Simulation summary

We ran PBEsol on the (110) surface plane of Sn (Pa-3, no. 205) (film thickness 8.5 Å) and found that its mean distance to the nearest neighbour is 3.026 Å, its distance between the film's outermost nuclei is 7.471 Å and its shortest distance between two atoms is 3.021 Å.
We ran BEEF-vdW on Ta substituting for Po in Cs2PoI6 (Fm-3m) (1 in 4) and found that its net spin moment of the cell is 0.929 μB and its largest spin moment on one atom is 0.699 μB.
We ran HSE06 on orthorhombic BeSiN2 and found that its computed band gap is 6.5 eV.
We ran PBEsol on a Te-on-Cl substitution (Te_Cl) in Rb2GeCl4Br2 (I4/mmm, no. 139) (on 1 of 16 sublattice sites) and found that its net spin moment of the cell is 1 μB and its largest spin moment on one atom is 0.404 μB.
When a Te-on-Br substitution (Te_Br) in NaBrF2 (P6_3/mmc, no. 194) (on 1 of 8 sublattice sites) is calculated with LDA (remark: doubtful: the cell's symmetry or starting geometry may have kept it from a lower structure), the substitution energy is 0.7 eV.
When a free-standing 2D crystal of TaSnS4 (C2/m, no. 12) (5 layers thick) is calculated with rev-vdW-DF2, the cleavage energy is 0.4 J/m2.
We ran HSE06 on As substituting for O in VOF2 (P21/c) (1 in 8) and found that its computed widest gap near the Fermi level is 0.625 eV, its computed gap between filled and empty levels is 0.625 eV, its net spin moment of the cell is 11 μB and its largest spin moment on one atom is 1.984 μB.
When Fe4CoGa (P4/mmm, no. 123) is calculated with PBEsol (remark: without LO-TO splitting), the highest zone-center phonon is 293 cm-1.